Simulation summary

Compound, System, Theory, Remark, Result
aqueous half-reaction [MoOF3(HF)(H2O)] + H⁺ + e⁻ ⇌ [MoF4(H2O)2], -, LC-ωPBE-D3(BJ)/SMD//B3LYP-D4 with no outer waters, the same calculation in ωB97M-V/SMD missed its lab check; the method's mean absolute error on like measurements is 0.44 V; a structure keeps a stray imaginary mode, standard half-cell reduction potential versus SHE 0.49 V
Mo(C6H6)2/β-Mo2N(001) (mixed Mo/N termination), -, optB88-vdW//rev-vdW-DF2, the same calculation in rev-vdW-DF2 missed its lab check on binding energies, "adsorption Gibbs free energy ΔG_ads(T, p) at T = 200 °C and p = 10 Pa, harmonic approximation -0.41 eV; adsorption Gibbs free energy ΔG_ads(T, p) at T = 300 °C and p = 10 Pa, harmonic approximation -0.13 eV; adsorption Gibbs free energy ΔG_ads(T, p) at T = 400 °C and p = 10 Pa, harmonic approximation 0.13 eV"
Si-CH3-terminated amorphous SiO2 (4.1 groups per nm²), "reaction MoOCl4 → MoOCl3* + Cl* (opening one of the surface's Si-O bonds), surface cell area 1.45 nm²", rev-vdW-DF2//r2SCAN+rVV10, not checked against measurements; may include the release of crowding strain; one patch of a glass that a learned potential made; the slab may have a lower form, ΔEr for forming the adsorbed products from the non-interacting reactants 0.49 eV
"P42/nmc-phase HfO2 whose cation sites are 9.38% Be and whose O sites are 4.69% vacant, the vacancies compensating the dopant", "stress-free, Hf29Be3O61 SQS supercell, one configuration", PBEsol, "not checked against measurements; the tetragonal cell is distorted, and is tetragonal only on average", ε∞ (mean) 4.83
AbA AbA-stacked WSe2 bilayer at 0° twist, "-2% in-plane biaxial strain, sites labeled bottom to top, uppercase for anions and lowercase for cations", optB86b-vdW, not checked against measurements; sensitive to the choice of valence shells, ΔE_tot w.r.t. AbA BcB stacking 65.74 meV per unit cell; interlayer separation measured between the facing planes of atoms 3.793 angstrom
one added water molecule (whole or as two hydroxyls) in amorphous In-Zn oxide (In:Zn = 2:1), "at a site beside a void where it rests at charge 0 as two hydroxyls, with O bonded to Zn at 1.99 Å, In at 2.29 Å, In at 2.33 Å, and O bonded to Zn at 1.94 Å, Zn at 2.06 Å, In at 2.37 Å", r2SCAN, "a learned potential made the glass; not checked against measurements, and a related check on crystals missed; one site in one model; includes a lasting rearrangement of the glass", energy difference ΔE (two hydroxyls minus intact molecule) -0.81 eV
"bare Si(100), with buckled dimers (p(2×2))", "Cl atom (bonded to Si, and to Si of the surface) of intact adsorbed SiMe2Cl2, coverage 0.85 per nm²", PBEsol ΔSCF on r2SCAN+rVV10 geometries, "not checked against measurements; at best metastable, as a reacted form is lower", core-level Cl 2p3/2 binding-energy shift (relative to Cl bonded to Si in gaseous SiMe2Cl2) -0.41 eV
overlayer of NH on Al-terminated Al3Ta(110), supercell area of 1.4 nm², rev-vdW-DF2, not checked against measurements; lies above a mixture of thinner and denser layers in rev-vdW-DF2, "average formation energy per adsorbed species at 6.5 per square nanometre, relative to NH3 and H2 in the gas phase -0.66 eV"